transition-state theory on r2SCAN+rVV10 (no better than guessing on published processes) predicts that the initial uptake of tricarbonyl(trimethylenemethane)ruthenium after the inhibitor bis(dimethylamino)dimethylsilane (100 Pa; a full layer wherever it stays) on bare Ru(0001) versus methylated amorphous SiO₂ (a model of SiOCH), with 2.8 Si-CH₃ and 1.4 OH per nm² (precursor gas at 10 Pa) (remark: this method missed its lab check on sticking probabilities; first steps on ideal surfaces, not a film's selectivity; one patch of a glass that a learned potential made; the limits are for a further step that takes 1 s or no time; the slab may have a lower form; this approach missed its lab check on selectivity; uptake on Ru(0001) may be too high; uptake on SiOCH may be too high) has a lower limit of log10 of the uptake-rate ratio Ru(0001)/SiOCH at 150 °C of 12.1 and an upper bound on log10 of the uptake-rate ratio, Ru(0001) to SiOCH, at 150 °C of 13.3.